DFT results

CuAu-type In₀.₅Ga₀.₅P
functional: SevenNet-l3i5 (machine-learned potential)
bulk modulus B_0: 63 GPa